DFT results

When LiPbN [P42/mmc] (at 1.5 GPa) is calculated with RPBE, the density of states within about 0.2 eV of the Fermi energy is 0.243 states/eV per atom.
We ran LDA on MoPt [P-6m2] (-2% biaxial strain in the (0001) plane) and found that its density of states within about 0.2 eV of the Fermi energy is 0.752 states/eV per atom and its average Fermi velocity is 5.850 10⁵ m/s.
We ran PBEsol on Cd2BiBr [P3m1] and found that its density of states within about 0.2 eV of the Fermi energy is 0.193 states/eV per atom and its average Fermi velocity is 4.407 10⁵ m/s.
We ran LDA on ZnCu2SnO4 [P4mm] (remark: doubtful) and found that its density of states within about 0.2 eV of the Fermi energy is 0.316 states/eV per atom.